Computed values

* Sc4Pd3Si5 [#6]: DFT (r2SCAN) formation energy -0.88 eV/atom